{"formula": "tungsten dinitride", "sg": "Fd-3m, cubic", "xc": "DD-r2SCANH with spin-orbit coupling", "excess of the least direct gap over the band gap by DD-r2SCANH [eV]": 0.00}
{"formula": "HgIn2Se3", "sg": "Pmma", "xc": "DD-r2SCANH with spin-orbit coupling", "excess of the least direct gap over the band gap by DD-r2SCANH [eV]": 0.01}